First-principles data

We ran HSE on CGa2Mo2 (space group P6_3/mmc) and found that its c33 is 399.1 GPa, its c44 is 93.72 GPa and its Poisson's ratio (Hill) is 0.255.
When the (100) surface of WAg (space group Cmme) (6.3 Å film) is calculated with r²SCAN, the mean nearest-neighbour (NN) spacing is 2.611 Å, the z_max − z_min of the slab's atomic positions is 5.094 Å and the separation of the closest pair of atoms is 2.461 Å.
We ran r²SCAN+D3(BJ) on the (110) surface plane of Cs2RuCl6 (cesium hexachlororuthenate) (space group Fm-3m) (film 3.6 angstroms in thickness) and found that its net magnetization is 0.2 μ_B/atom.
We ran r²SCAN on Ga3Pd2Sr (space group P6/mmm) and found that its a-axis lattice constant is 5.524 Å and its unit cell dimension c is 4.226 Å.
When In2PtY6 (space group P-62m) is calculated with r²SCAN, the a-axis lattice constant is 8.696 Å and the unit cell dimension c is 3.882 Å.
When the (100) surface of BaMgAg (space group P4/nmm) (11.7 Å film) is calculated with SevenNet-l3i5 (machine-learned potential), the surface energy γ is 0.3 J m-2.
We ran GGA-PBEsol on a Ti substitutional on Nb (Ti_{Nb}) in AsNb4Ni (space group P4/mcc) (substitution level 1/16) and found that its substitution energy is -0.3 eV.
When Cd substituting for Sb in α-Cs3Sb2Cl9 (space group P-3m1) (16.7% Cd) is calculated with r²SCAN, the a-axis lattice constant is 7.569 Å, the unit cell dimension c is 9.247 Å, the average of the 6 shortest interatomic distances from the doping site is 2.651 Å and the change in average atomic volume is -2.264 %.